First-principles data

AlB2-type yttrium diboride (#191), under 6 GPa pressure / r2SCAN meta-GGA / room-temperature resistivity 13 μΩ cm; vs measured: YB2 (P6/mmm) at ambient pressure: resistivity 39 μΩ cm (298 K)